DFT results

r2SCAN+U predicts that DyFeO3 in Pm-3m (remark: 4f moments left out) has a largest site-resolved magnetic moment of 3.84 μ_B, a saturation magnetisation μ_0M_s of 0.00 T and an energy by which FM order is favored over the best competing order of -377 meV per magnetic atom. In the lab, DyFeO3 (orthoferrite, Pnma) shows a saturation magnetisation of 0.0128 T (weak net moment of canted antiferromagnet).

r2SCAN, from the Fermi surface predicts that CaGe2 in P63mc has a direction-averaged plasma frequency of 1.49 eV.

r2SCAN with independent particles and HSE06's gap, where absorption reaches 1 per μm predicts that Al₂Te₅ in C2/m, monoclinic (remark: by direct transitions alone, 0.49 eV above the indirect gap) has an optical absorption edge taken at α = 1 μm⁻¹ of 1.85 eV.

r2SCAN's bands with HSE06's correction to the gap (with spin-orbit coupling) predicts that AsSe₂ in P2₁, monoclinic (temperature: 600, carriers: holes, doping: 19) has a calculated fundamental gap including spin–orbit effects of 1.34 eV.

Boltzmann equation in r2SCAN, with Ag's mass set to 180 gives Ag₂ZnGeSeS₃ in Cm, monoclinic (temperature: 300, mass of: Ag, mass: 180.0) a directionally averaged κL at 300 K from the r2SCAN phonon BTE with one element's mass altered of 0.86 W/m-K, a largest principal value of the r2SCAN BTE lattice thermal conductivity tensor at 300 K with the mass of one element artificially altered of 1.07 W/m-K, a κ_lat along the lowest-conductivity axis (T = 300 K, BTE, r²SCAN, mass of one atomic species changed) of 0.50 W/m-K, a κ_lat anisotropy ratio (max/min) at 300 K from the r2SCAN phonon BTE with mass substitution on a single element of 2.15, an orientationally averaged lattice thermal conductivity κl at 300 K with monoisotopic elements and mass substitution on one species (Peierls–Boltzmann equation, r2SCAN) of 0.87 W/m-K and a mean relative phonon linewidth at 300 K (BTE, r2SCAN, one element's mass changed) of 6.22 %.

HSE06+D3 predicts that NaInO2 in R-3m has a magnetic moment of 0.00 μB/atom.

r2SCAN+rVV10 predicts that the (1 3 0) KTbZnTe₃ surface in Cmcm, orthorhombic has an E_surf of 0.40 J/m².

r²SCAN gives Ga₈BiAs₇ in F4̄3m, cubic an electronic contribution to the dielectric constant from r2SCAN of 14.00.

r²SCAN gives TiAs in P6₃/mmc, hexagonal a cell volume per atom of 17.3 Å³/atom.

r²SCAN predicts that Lu₅Ge₄ in Cmce, orthorhombic has a B0 of 81 GPa.

r²SCAN predicts that Sc₆OsBi₂ in P6̄2m, hexagonal has a ρ of 6.95 g cm⁻³, a decomposition energy (negative if stable) of -23 meV per atom, an E_coh of 4.70 eV atom⁻¹ and a N(EF) of 0.81 per eV per atom.

HSE predicts that KSrLaWO₆ in P4₂/nnm, tetragonal has a formation energy from the elements of -2.69 eV atom⁻¹.